First-principles data

| Compound | Symmetry | System | Method | Remark | Calculated band-gap energy [eV] | experimental value |
|---|---|---|---|---|---|---|
| C₁₀H₈I₂N₂Pt | No. 15 | - | LDA+U | - | 1.49 | - |
| HfSi3S8 | C2/m | - | TPSS | - | 0.47 | - |
| Hg₅Se₄Te | No. 156 | under uniaxial strain of -1.5% in the [0001] direction, other dimensions fixed | r2SCAN | - | 0.00 | - |
| zinc-blende BeS | F-43m | - | DD-RSH-CAM | - | 4.58 | band gap 5.5 eV |
| AlInAg₂SSe₃ | No. 1 | - | WC | - | 0.61 | - |
| Re₂Nb₂S₅Te₃ | No. 156 | -2% (0001) biaxial strain | HSE06+D3(BJ) | - | 0.00 | - |
| GeI₃ | No. 148 | - | GW (G₀W₀@r2SCAN) | - | 3.91 | - |
| NbI₅ | No. 2 | at p = 6 GPa | HSE06+D3(BJ) | - | 0.66 | NbI5 (phase not stated) at ambient pressure: band gap 1.0 eV |
| L12 Pt₃Ti | No. 221 | uniaxially strained by +1% along [001] | HSE06 | - | 0.00 | - |
| Ir₃PtGe₂ | No. 187 | - | N12 | - | 0.00 | - |
| ScLuH₄F₂ | No. 139 | - | HSE12s | - | 4.00 | - |
| BiIn₅Te₉ | No. 8 | - | HSE06+D3(BJ) | - | 0.55 | - |
| Mo₂WNb | No. 225 | lattice parameters set to NbWCr₂ values | HSE06 | - | 0.00 | - |
| C₁₈H₁₄O₂S₂ | No. 2 | at p = 2 GPa | r2SCAN+D3(BJ) | - | 0.74 | - |
| MnP-type MoAs | No. 62 | -2% (001) biaxial strain | HSE06 | - | 0.00 | - |
| Pb2Zn2SeTe3 | P-4m2 | - | r2SCAN | - | 0.28 | - |
| As₂S₂Se | No. 166 | lattice parameters set to Sc₂S₂Se values | HSEsol | - | 0.92 | unstrained As2S2Se (amorphous): optical gap 1.79 eV (298 K, photon energy where absorption coefficient is about 8 cm-1, optical transmission) |
| H₂TeAsF₅ | No. 4 | - | GW (G₀W₀@PBE) | doubtful: the cells may differ in a second way, such as a distortion that only some of them made, so their differences needn't come from the stated change | 6.12 | - |
| corundum-type In₂S₃ | - | uniaxially strained by -0.75% along [0001] | WC | - | 0.40 | unstrained In2S3 (β, I41/amd): band gap 2.1 eV (indirect) |
| SnCdCu₂O₄ | No. 5 | - | PBEsol+D3(BJ) | - | 0.00 | - |
| InHgBa | No. 194 | - | PBEsol | - | 0.00 | - |
| RbPrSe2 | R-3m | at 1 GPa | mBEEF | - | 0.00 | - |
| W₂ZrC₂ | No. 71 | - | HSE06 | - | 0.00 | - |
| NiLi₂Br₅ | No. 8 | +1.6% equibiaxial strain in (010), other strain components zero | HSE12 | doubtful: the step to a band edge, which was taken from another method's bands, may not hold here | 0.94 | - |